First-principles data

Al3Ga2As4Sb (space group No. 160) was studied in DFT (PBEsol), where its ΔHf equals -0.32 eV per atom.